DFT results

- MnNiF4 (Cmmm), +2.25% biaxial strain in the (100) plane: DFT (PBEsol) largest Ni–ligand distance in the first coordination shell 2.049 angstrom, strain perpendicular to the (100) plane -1.270 %
- PbNiCl$_4$ (No. 12), biaxially strained by -3% in the (100) plane: rev-vdW-DF2 largest Ni–ligand distance in the first coordination shell 2.426 angstrom, strain perpendicular to the (100) plane 3.495 %
- NiAl$_5$ (No. 12), biaxially strained by +3% in the (001) plane: r2SCAN meta-GGA largest Ni–ligand distance in the first coordination shell 2.837 angstrom, strain perpendicular to the (001) plane -2.507 %
- CrB-type ZrNi, biaxially strained by -2.4% in the (001) plane: r2SCAN meta-GGA largest Ni–ligand distance in the first coordination shell 2.714 angstrom, strain perpendicular to the (001) plane 2.859 %